First-principles data

HfZr3C2N2 (space group Cmmm) by HSE06 => V/N 12.3 Å3/atom
Sn₂GeSeS₂ (space group Cm) by PET-MAD-S 1.6 (machine-learned potential) (remark: doubtful: it relaxed to a cell whose proportions differ from the given one's by over 8%) => V/N 25.3 Å3/atom